DFT results

Task: estimate the r²SCAN+rVV10 result for C₄H₇NO₅ [P2₁2₁2₁, No. 19].
Answer: hole effective mass along the b axis 7.2 m_0, hole effective mass along a 13 m_0 and c-axis hole effective mass 29 m_0

Task: estimate the r²SCAN+rVV10 result for Na₃PmDy₂Te₆ (sodium promethium dysprosium telluride) [C2/m, No. 12].
Answer: hole effective mass along a 0.38 m_0, hole effective mass along the b axis 0.38 m_0 and effective hole mass along the ab-plane normal 2.2 m_0

Q: What does r²SCAN+rVV10 give for PmSI [R-3m]?
A: The in-plane (ab) hole effective mass is 1.2 m_0 and the c-axis hole effective mass is 0.59 m_0.

Task: estimate the r²SCAN+rVV10 result for C9H10ClFO2S [P-1].
Answer: hole effective mass at 16° from the b axis 4.8 m_0, m_h at 22° to [100] 32 m_0 and effective mass of holes at 17° to the ab-plane normal 47 m_0

Task: estimate the r²SCAN+rVV10 result for SrAg₂RuCl₈ (strontium silver ruthenium chloride) [P1̄, No. 2].
Answer: hole mass 21° off the (010) normal 5.8 m_0, effective mass of holes at an angle of 12° to [011] 9.5 m_0 and m_h at 2° to [100] 14 m_0

Q: What does r2SCAN give for Rb₂AgPu₃O₁₂ (rubidium silver plutonium oxide) [R3̄m, No. 166]?
A: The in-plane (ab) hole effective mass is 12 m_0 and the c-axis hole effective mass is 20 m_0.

Q: What does r²SCAN+U give for CaFe₄O₆ (calcium iron oxide) [Cmcm, No. 63]?
A: The hole effective mass along the b axis is 15 m_0.

Q: What does r²SCAN+U give for BaLaFeO₄ (barium lanthanum iron oxide) [I4mm, No. 107]?
A: The in-plane (ab) hole effective mass is 0.58 m_0.

Q: What does r²SCAN+rVV10 give for Cs2OsI2Cl4 [I4/mmm]?
A: The in-plane (ab) hole effective mass is 2.2 m_0 and the c-axis hole effective mass is 2.2 m_0.

Q: What does r2SCAN give for PbBiNpO₆ (lead bismuth neptunium oxide) [P4₂nm, No. 102]?
A: The in-plane (ab) hole effective mass is 1.2 m_0 and the c-axis hole effective mass is 2.3 m_0.

Q: What does r2SCAN give for Rb₂MgZnF₆ (rubidium magnesium zinc fluoride) [P4/mmm, No. 123]?
A: The in-plane (ab) hole effective mass is 9.4 m_0 and the c-axis hole effective mass is 0.89 m_0.

Task: estimate the r2SCAN result for Na₃GaH₆ (sodium gallium hydride) [Cmc2₁, No. 36].
Answer: c-axis hole effective mass 0.90 m_0, hole effective mass along a 8.2 m_0 and hole effective mass along the b axis 18 m_0

Task: estimate the r²SCAN+U+rVV10 result for V₃SBr₄Cl₃ [Cm, No. 8].
Answer: c-axis hole effective mass 4.1 m_0, hole effective mass along the b axis 11 m_0 and effective hole mass m_h along the reciprocal axis a* 33 m_0

Task: estimate the r2SCAN result for Li₂CeHgSe₄ (lithium cerium mercury selenide) [P2/m, No. 10].
Answer: m*_h (∥ [101]) 0.35 m_0, hole effective mass along the b axis 1.1 m_0 and m*_h (∥ [101̄]) 3.8 m_0

Q: What does r²SCAN+rVV10 give for Pd(AsF₆)₂ [P1̄, No. 2]?
A: The hole mass 19° off the (010) normal is 7.0 m_0 and the m_h at 7° to [100] is 26 m_0.

Q: What does r²SCAN+rVV10 give for CsInSnBr₆ (cesium indium tin bromide) [P312, No. 149]?
A: The in-plane (ab) hole effective mass is 21 m_0 and the c-axis hole effective mass is 24 m_0.

Q: What does r²SCAN+rVV10 give for PaS₂I [Pmmn, No. 59]?
A: The hole effective mass along the b axis is 0.74 m_0, the hole effective mass along a is 0.94 m_0 and the c-axis hole effective mass is 32 m_0.

Task: estimate the r2SCAN result for BaEr₂ZnO₅ (barium erbium zinc oxide) [Pnma, No. 62].
Answer: hole effective mass along the b axis 0.58 m_0, hole effective mass along a 0.97 m_0 and c-axis hole effective mass 12 m_0

Task: estimate the r2SCAN result for AgZrGe₂O₇ [C2, No. 5].
Answer: valence-band hole effective mass at an angle of 6° to the reciprocal axis a* 2.4 m_0, hole band mass in a direction inclined at 6° to [001] 5.8 m_0 and hole effective mass along the b axis 22 m_0

Task: estimate the r²SCAN+U result for MgFeSiO4 [Pnma].
Answer: c-axis hole effective mass 25 m_0 and hole effective mass along a 45 m_0

Task: estimate the r²SCAN+rVV10 result for CsKPdCl6 [P312].
Answer: in-plane (ab) hole effective mass 23 m_0 and c-axis hole effective mass 12 m_0

Q: What does r2SCAN give for Mg₅ZnN₄ (magnesium zinc nitride) [Pmmn, No. 59]?
A: The hole effective mass along a is 0.44 m_0, the hole effective mass along the b axis is 5.8 m_0 and the c-axis hole effective mass is 16 m_0.

Q: What does r2SCAN give for CaSc2HfO6 [R3]?
A: The in-plane (ab) hole effective mass is 3.1 m_0 and the c-axis hole effective mass is 4.5 m_0.

Q: What does r2SCAN give for Li₄RhSnO₆ (lithium rhodium tin oxide) [C2, No. 5]?
A: The hole effective mass along a is 2.0 m_0, the effective hole mass along the ab-plane normal is 7.8 m_0 and the hole effective mass along the b axis is 8.5 m_0.

Task: estimate the r²SCAN+rVV10 result for C10H6N2O4S2 [P21/c].
Answer: hole effective mass along the b axis 4.2 m_0

Task: estimate the r2SCAN result for Li2CdZnP2 [R3m].
Answer: in-plane (ab) hole effective mass 0.34 m_0 and c-axis hole effective mass 0.76 m_0

Task: estimate the r²SCAN+rVV10 result for KYZnTe₃ (potassium yttrium zinc telluride) [Cmcm, No. 63].
Answer: hole effective mass along a 0.18 m_0, c-axis hole effective mass 1.6 m_0 and hole effective mass along the b axis 1.8 m_0

Q: What does r2SCAN give for CoGeS [P21]?
A: The valence-band hole effective mass at an angle of 17° to the reciprocal axis a* is 0.66 m_0, the hole effective mass along the b axis is 1.4 m_0 and the hole band mass in a direction inclined at 17° to [001] is 2.0 m_0.

Task: estimate the r2SCAN result for Cu₂Ti₃P₆TeO₂₄ [R3, No. 146].
Answer: c-axis hole effective mass 23 m_0

Task: estimate the r²SCAN+U result for Li₃MnSbO₆ [C2, No. 5].
Answer: effective mass of holes at an angle of 2° to [101] 2.4 m_0, m*_h (∥ [101̄]) 15 m_0 and hole effective mass along the b axis 26 m_0

Q: What does r²SCAN+U give for Sr₃Ca₅Mn₈O₂₄ (strontium calcium manganese oxide) [P4/mmm, No. 123]?
A: The in-plane (ab) hole effective mass is 0.96 m_0 and the c-axis hole effective mass is 8.1 m_0.

Q: What does r²SCAN+rVV10 give for C₇H₇ClCuN [P2₁/c, No. 14]?
A: The effective mass of holes at an angle of 17° to [101] is 5.8 m_0, the hole effective mass along the b axis is 7.0 m_0 and the m*_h (∥ [101̄]) is 21 m_0.